Calculated properties

aqueous cleavage of the Ge-O bond of Ge(GeH3)3-OGeH3 (a cluster model of germanium's native oxide) by F⁻, with 3 extra explicit water molecules and 1 M etchant, via an associative route / ωB97M-V/SMD//B3LYP-D4 (remark: this method missed its lab check; the change with temperature is unreliable; rough, as its top isn't a saddle) / Gibbs energy barrier at 80 °C (largest rise from the reactants or any minimum reached first) 96.0 kJ/mol / log10 of the Eyring rate per bond in s⁻¹ (80 °C, 1 mol/L of etchant) -1.3
glassy In₂O₃, In atom (bonded to 5 O at 2.08 to 2.20 Å), no defects, quench #6 / r2SCAN (remark: such values missed their lab check, which had only other elements; a learned potential made the glass) / quadrupole coupling C_Q of ¹¹⁵In 260 MHz / field-gradient asymmetry η 0.78
Cl/Si₀.₅Ge₀.₅(100)-(2×1) at a coverage of one Cl on each dimer atom, etch step (*Ge)(*Si)GeCl2 + HCl(g) → (*Ge)GeCl3 + *SiH (HCl breaking the Ge-Si back bond; once the site has reacted with 1 HCl), Ge with initial-state bonds to Cl at 2.17 and 2.18 Å, to Si at 2.41 Å and to Ge at 2.45 Å, 2.41 Å bond cleaving, in a 1.22 nm² cell / HSE06-D3(BJ)//r2SCAN+rVV10 with a CCSD(T) cluster correction (remark: r2SCAN+rVV10 missed its lab check on barriers; a lower path may exist; includes the strain of a crowded layer; one random arrangement of the alloy) / activation barrier (from the adsorbed state) 2.32 eV / transition-state energy (relative to the separated reactants) 2.15 eV / reverse barrier 2.41 eV / overall barrier (largest rise from any state to a later one) 2.32 eV
adsorbed Sn4 cluster on the basal plane of monolayer 1T-SnS₂, unreacted adsorbed state / rev-vdW-DF2 (remark: the same calculation in r2SCAN+rVV10 missed its lab check) / energy of the heaped or upright form less the flat-lying form 0.41 eV
bare wurtzite ZnO(10-10), ordered monolayer of the carboxylic acid C7H6O2 (R-COOH → RCOO* + H*, R = phenyl, H* on a surface anion), 2.98 molecules per nm², 1 per cell / BEEF-vdW on rev-vdW-DF2 geometries (remark: this kind of calculation missed its lab check; such changes were mostly too negative) / change in work function on coating (the step in the vacuum level, with no band bending) -0.82 eV
Mo2N (I41/amd), interstitial Fe / PBEsol on r2SCAN geometries (remark: not checked against measurements; the host's order may not be its lowest; the perfect host can distort, which makes this less sure) / solution energy (against bulk Fe) 3.12 eV
amorphous In-Zn oxide (In:Zn = 5:1), O atom (neighbours In at 2.04 Å (which has 6 O), In at 2.09 Å (6 O), In at 2.09 Å (5 O)), defect-free, quenched sample 5, 1 eV broadening, energy scale calibrated to ZnO's measured peak / LAK with a full core hole on r2SCAN geometries (remark: not checked against measurements; a learned potential made the glass) / peak cross-section of the O K-edge absorption (1st of 4 peaks) 0.87 Mb / peak cross-section of the O K-edge absorption (2nd of 4 peaks) 0.70 Mb / peak cross-section of the O K-edge absorption (3rd of 4 peaks) 0.68 Mb / peak cross-section of the O K-edge absorption (4th of 4 peaks) 0.50 Mb
OH precursor or reactant on an unpassivated α-Al₂O₃(11̄02) surface, 0.82 intact molecules per nm² / r2SCAN+rVV10 (remark: the gap nearly closes, so it's sensitive to the cell and method) / shortest bond from adsorbate O to surface Al 1.80 Å / shortest hydrogen bond (O-H···O, from the adsorbate's H to the acceptor) 2.02 Å / largest change in O-H bond length on adsorption 0.003 Å